First-principles data

crystal, symmetry, system, method, WF [eV]
Sn2HgBi2, P-1, "(001) surface, 11.5 Å film", DFT (LDA), 4.36